r²SCAN gives Li6H2ClF3 (No. 8) (remark: doubtful) a hole conductivity effective mass (directional harmonic mean) of 1.715 mₑ.
HSE06 gives BaAl2O4 (P6322) (+2.4% biaxial strain in the (0001) plane) (remark: doubtful) a hole conductivity effective mass (directional harmonic mean) of 2.556 mₑ.